Calculated properties

* Hf4InGaC2 (space group P-6m2): DFT-PBEsol volume per atom 16.6 Å^3/atom
* TiW2N3 (space group R32): OFR2 formation enthalpy -1.00 eV per atom
* YVO4 (space group P4/nbm): DFT-PBEsol formation enthalpy -3.02 eV per atom
* LaAgZn2Al (space group Imm2): SCAN density of states within about 0.2 eV of the Fermi energy 0.589 states/eV per atom